At the HSE level, As₂O₃ (space group P2₁/c, #14) shows a calculated monolayer band gap of 5.20 eV. According to r²SCAN with HSE06 band edges, La substituting for Sr in ordered Sr₀.₂Ca₀.₈O (space group C2/m, #12) (growth conditions giving the lowest defect formation energy) (remark: further charges may be stable) has a formation energy (EF = Eg/2) of -1.36 eV.